| formula | symmetry | system | method | remark | result | expt. |
|---|---|---|---|---|---|---|
| RbAgO | I4/mmm | substitutional Co impurity at the Ag site, 1-in-12 replacement | GGA-PBEsol | doubtful | total spin moment per cell 2 μB | - |
| In2Ga2SSe3 | P3m1 | neutral Ga on the In site (next to 1 Ga and 3 S), 32-atom supercell, elemental reference states | rev-vdW-DF2 | doubtful: it includes the strain energy of another functional's geometry | defect formation enthalpy ΔH_f -0.24 eV | - |
| Ti2NbTa2C5 | R3m | substitutional N impurity at the C site (next to 3 Nb and 3 Ta), 6.67% N doping | GGA-PBEsol | doubtful: the average over energy may be far from the value at the Fermi level itself, and can even change the other way | density of states N(E) averaged over approximately E_F ± 0.4 eV 0.291 states/eV per atom | - |
| TlInBi2 | Pmma | - | GGA-PBEsol | doubtful | density of states N(E) averaged over approximately E_F ± 0.2 eV 0.435 states/eV per atom | - |
| Ta2CuAl | Pmmm | neutral O in an interstitial position, 32-atom host supercell | GGA-PBEsol | - | max. displacement of host atoms 0.379 Å | - |
| Mo2Co | I4/mcm | (101) surface, 3.7 Å slab | GGA-PBEsol | - | surface energy 3.20 J m⁻² | - |
| WMoN2 | Cm | neutral W on the Mo site (site 2 of 2), 24-atom host supercell | GGA-PBEsol | - | density of states N(E) averaged over approximately E_F ± 0.4 eV 0.520 states/eV per atom | - |
| h-TiAl2 | - | (010) surface, 6.0 Å slab | RPBE | doubtful: it includes the strain energy of another functional's geometry | surface energy 1.54 J m⁻² | - |
| SiGe7 | R3 | - | GFN1-xTB (tight binding) | - | density of states N(E) averaged over approximately E_F ± 0.4 eV 0.197 states/eV per atom; enthalpy of mixing ΔH_mix with respect to pure Ia-3 silicon and Ia-3 germanium -23.23 meV per atom | - |
| Si5C | I-4m2 | substitutional Ge impurity at the Si site (site 2 of 3), 1-in-45 replacement | r2SCAN meta-GGA | - | substitutional energy 0.17 eV | - |
| InGa3Al2N6 | P3m1 | substitutional C impurity at the N site (next to 1 Ga and 3 In), 16.7% C doping | GGA-PBE | doubtful | total spin moment per cell 0.210 μB; largest atomic spin magnetic moment 0.103 μB | - |
| tetragonal zircon BiVO4 | I41/amd | (110) surface, 5.2 Å film | HSEsol | - | ionisation energy 8.85 eV | - |
| SiGe5N8 | Pm | - | r2SCAN meta-GGA | - | lattice parameter along the a axis 7.964 Å; b lattice parameter 3.053 Å; unit cell dimension c 7.979 Å | - |
| TaNbRu2 | P2/m | (100) surface, 13.5 Å slab | rev-vdW-DF2 | doubtful: it includes the strain energy of another functional's geometry | surface energy 2.50 J m⁻² | - |
| Ga4In4As3PSb4 | P3m1 | - | GGA-PBE | - | D_calc 5.226 g/cc; mean nearest-neighbour (NN) spacing 2.565 Å; lattice parameter along the a axis 8.708 Å; unit cell dimension c 7.166 Å; average nearest-neighbor distance around As (CN = 4) 2.638 Å; average nearest-neighbor distance around P (CN = 4) 2.561 Å | - |
| MnSeO4 | Cmcm | - | LDA+U | - | largest atomic spin magnetic moment 4.510 μB | ordered moment = 4.76 μB (α, NiSO4 type, for Mn, 5 K, neutron diffraction) |
| Mn2NiAg | P4/mmm | (110) surface, 4.1 Å slab | GGA-PBE | - | mean nearest-neighbour (NN) spacing 2.522 Å; distance between the top and bottom atomic planes of the slab 2.120 Å; smallest interatomic separation 2.412 Å | - |
| Mg2CdHgTe4 | Pm | neutral Mg-site vacancy (site 2 of 2), 32-atom host supercell | GGA-PBEsol | doubtful: the moment doesn't fit the electron count, so bands are partly filled on this k-mesh | total spin moment per cell 0.710 μB; largest atomic spin magnetic moment 0.047 μB | - |
| SnSiO4 | P21 | - | GGA-PBE | doubtful | hole effective mass m_h* harmonically averaged over directions 5.491 mₑ | - |
| CdHgSnS4 | I-4 | neutral Sn on the Hg site, 35-atom host supercell | GGA-PBEsol | - | computed largest E_g near the Fermi energy 0.561 eV; computed energy separation between the highest filled and lowest empty states 0.561 eV | - |
| MoSeTe | Pm | - | rev-vdW-DF2 | - | density of states N(E) averaged over approximately E_F ± 0.4 eV 0.350 states/eV per atom | - |
| hcp Cd | - | (10-10) surface, 7.6 Å slab | WC | doubtful: it includes the strain energy of another functional's geometry | surface energy 0.50 J m⁻² | Cd (phase not stated): mean surface energy = 0.67 J/m² (573 K) |
| Zr3Ag4Ge2 | P31m | neutral Ag-site vacancy (9-fold site), 27-atom supercell, elemental reference states | GGA-PBE | - | defect formation enthalpy ΔH_f 0.08 eV | - |
| InSb3Se3Te3 | Cm | sheet, 1 layer | r2SCAN+D4 | doubtful | electron affinity (EA) 4.83 eV | - |
| Rb2SnF6 | P-3 | neutral F-site vacancy, 27-atom supercell, elemental reference states | SevenNet-0 (machine-learned potential) | - | defect formation enthalpy ΔH_f 3.94 eV | - |
| K2Te | Fm-3m | (111) surface, 14.3 Å film | r2SCAN meta-GGA | - | electron affinity (EA) 1.10 eV | - |
| GaAl5Sb6 | Pm | neutral Sb-site vacancy (site 4 of 6), 24-atom supercell, elemental reference states | PBE+D3(BJ) | doubtful: it includes the strain energy of another functional's geometry | defect formation enthalpy ΔH_f 3.31 eV | - |
| Al2O3 | Pbcn | (010) surface, 4.8 Å film | PBE+D3(BJ) | - | electron affinity (EA) 3.77 eV | Al2O3 (phase not stated): electron affinity = 1.35 eV |
| CuInO2 | P3m1 | (11-20) surface, 3.4 Å film | r2SCAN+SOC | - | ionisation energy 5.08 eV | - |
| Bi3SbSe3Te3 | Cm | sheet, 1 layer | r2SCAN+D3(BJ) | - | formation energy -0.25 eV per atom | - |
| polar orthorhombic HfO2 | Pca21 | substitutional Cu impurity at the Hf site, 1-in-8 replacement | r2SCAN meta-GGA | doubtful: it includes the strain energy of another functional's geometry | substitutional energy 12.04 eV | - |
| HfZrSe2Te2 | - | freestanding sheet | r2SCAN meta-GGA | - | electron affinity (EA) 4.99 eV | - |